## a Si dangling bond (backed by two Si and one O) with added F near the interface of HfO2/nitrided SiO2 on Si(001), 0.4 Å into the Si from interface 4, the lower (001) face of Si against SiO2
DFT-r2SCAN results
remark: one site in one model; the site was built around H, so may be tight; a lower structure may be missing; not checked against measurements
E<sub>b</sub> (positive if bound) vs. F_i at a depth of 6.5 Å in Si, at E<sub>F</sub> = E<sub>v</sub>(Si): 3.04 eV
energy required to move the bound F to an interstitial site 6.5 Å into the Si when the Fermi level lies at mid-gap of Si: 3.42 eV
F binding energy referenced to an interstitial site 6.5 Å inside the Si (Fermi energy at the CBM of Si, positive if favorable): 3.53 eV

## amorphous In-Zn oxide (In:Zn = 1:1), Zn atom (bonded to 4 O; to 5 O without the defect; 2.53 Å from the defect) at an O vacancy (charge +2; the missing O was bonded to 3 In and 2 Zn; nearest metals In at 2.0 Å, In at 2.4 Å, Zn at 2.5 Å, Zn at 2.7 Å and In at 2.7 Å)
DFT-r2SCAN results
remark: not checked against measurements; a learned potential made the glass; without the cell's charged background, about 0.2 eV higher per unit of positive charge; with the core hole its sign may differ
Zn 1s binding energy shift in the initial-state approximation, relative to the Zn mean in the pristine film: -0.33 eV
initial-state contribution to the Zn 1s binding energy shift, referenced to the same atom with no defect present: -0.17 eV

## bixbyite In2O3 [Ia-3], interstitial O, net spin 1 μB at charge +1 and 0 μB at charge 0
DFT-HSE06 results
remark: the host also self-traps holes; from an extrapolated curve; such barriers missed their lab check, and real ones can be far lower
ΔE<sub>b</sub> for hole capture, q = 0 (classical, from potential energy curves along the configuration coordinate): 0.01 eV
Marcus activation energy for hole capture by the defect in charge state 0: 0.02 eV

## HfO<sub>2</sub>(-111) (monoclinic, hydroxylated, 2.3 terminal OH nm⁻² + 2.3 bridging OH nm⁻²), O atom (bonded to C, and to Hf of the surface; O-C 1.17 Å, O-surface Hf 2.49 Å; one of 2 alike) of intact adsorbed W(CO)6, 0.76 nm⁻² coverage
r2SCAN+rVV10 results
remark: a bond of the surface opens
height h above the top non-H atom of the adsorbate-free slab: 0.6 Å

## InGaZnO<sub>4</sub> (amorphous, low density, 5.53 g/cm³), Ga atom (bonded to 4 O; 3.72 Å from the defect) at interstitial H (charge -1; as H on metal; nearest metals Zn at 1.8 Å, In at 1.9 Å, Ga at 2.6 Å, Zn at 2.7 Å and Ga at 3.4 Å)
HSE06 on r2SCAN geometries results
remark: such values missed their lab check; a learned potential made the glass; usually not the lowest form at this charge
⁷¹Ga quadrupolar coupling constant C_Q: 15.2 MHz

## amorphous ternary oxide containing indium and gallium in a mole ratio of 3 to 1, 12 O atoms (those within 4 Å of the defect) at an O vacancy holding one H (charge -1; as H on metal; the missing O was bonded to 1 In and 2 Ga; nearest metals Ga at 1.8 Å, In at 2.0 Å, Ga at 2.7 Å, Ga at 3.0 Å and Ga at 3.5 Å)
DFT-r2SCAN results
remark: not checked against measurements; a learned potential made the glass; it may ionize in a larger cell; metals trap two of the electrons, and in HSE06 such forms are almost never as stable as charge +1; without the cell's charged background, about 0.2 eV higher per unit of positive charge
mean initial-state ΔE<sub>B</sub>(O 1s) relative to the same atoms with no defect: -0.11 eV

## aqueous cleavage of the Si-C bond of Si(OH)3-CH2NH2 (a cluster model of a low-k film, as made or after a plasma) by HF, associative pathway, 3 additional explicit waters, etchant concentration 1 mol/L
r2SCAN-D4/SMD//B3LYP-D4 results
remark: this method missed its lab check; the change with temperature is unreliable
log10 of the Eyring rate constant per bond (s⁻¹) at 80 °C and 1 M etchant: -4.1

## Cu [Fm-3m, cubic], substitutional-interstitial Ag-N pair (Ag on the Cu site), 108-site supercell, pair separation 3.06 Å, 3 common host neighbors, N coordinated by 6 Cu
RPBE on rescaled r2SCAN geometries results
remark: not checked against measurements
E<sub>b</sub> (positive if bound): 0.076 eV

## c-BN, B-on-N antisite, lowest-energy structure taken separately for each charge
DD-r2SCAN results
remark: not checked against measurements
principal value of the isotropic elastic dipole tensor, P, for q = -2 and E<sub>F</sub> = E<sub>VBM</sub> (positive = expansive): 14.7 eV

## rock salt-type AlN:Zn,Si (12.5% Zn, 12.5% Si, relative to all cations), fully relaxed, single Al<sub>36</sub>Zn<sub>6</sub>Si<sub>6</sub>N<sub>48</sub> SQS
r2SCAN+rVV10 results
cell volume per cation: 16.62 Å³

## isolated TiO<sub>2</sub>(101) slab of 4 cation layers cleaved from bulk anatase (I41/amd), 2×1 supercell, 2 H<sub>2</sub>O adsorbed on each surface per 39 Å² cell
r2SCAN+rVV10 results
remark: this method missed its lab check
γ<sub>surf</sub> (mean of both faces, relative to the crystal and free H2O at 0 K): 0.01 J/m²
ΔE per adsorbed H<sub>2</sub>O with respect to the clean film (negative when adsorption is favored): -1.001 eV

## NbSi2 [P6222], randomly placed Si vacancies, 5.8 per 100 lattice sites, or 9% of the Si sites
r2SCAN on PBEsol geometries results
DOS at E<sub>F</sub>: 0.35 states/(eV atom)

## PbCl<sub>4</sub>(H<sub>2</sub>O)²⁻ (aq), roughly square pyramidal, singlet
B3LYP-D4/C-PCM with no outer waters results
shortest bond distance d(Pb–Cl): 2.791 Å
longest Pb–Cl bond distance: 3.060 Å
Pb–O<sub>w</sub> bond distance: 2.602 Å

## MoO<sub>2</sub>Cl on O-precovered Mo(110) (8.0 O/nm²), simulation cell of 1.12 nm² in the surface plane
rev-vdW-DF2 results
remark: this method missed its lab check on clean surfaces; the layer rearranges into a higher form than its reference, and a lower one may exist; an adsorbed state may be short-lived
ΔE<sub>ads</sub> relative to the clean surface (positive = weaker adsorption): 1.28 eV

## gaseous GaCl(OEt)⁻, singlet, anion of: chloro(ethoxo)gallium
ωB97X-D3(BJ) results
net atomic charge of gallium in the Hirshfeld scheme: -0.03 e
net atomic charge of chlorine in the Hirshfeld scheme: -0.47 e
net Hirshfeld charge on the ethoxide ligand: -0.49 e

## amorphous-like RuO<sub>2</sub> layer on Ru(0001) with 3.8 surface OH per nm² (modelling Ru's native oxide), full inhibitor layer of bis(dimethylamino)dimethylsilane (bound by SiMe2(NMe2)2 + H* → SiC4H12N* + C2H7N), lateral cell area 1.57 nm², 1.9 molecules per square nanometre
r2SCAN+rVV10 results
remark: this method missed its lab check on layers' densities and losses; its electronic state is in doubt; one patch of a glass that a learned potential made
reaction energy per molecule, averaged over the layer: -1.26 eV
reaction energy of re-inserting the least stable molecule into the layer: -1.14 eV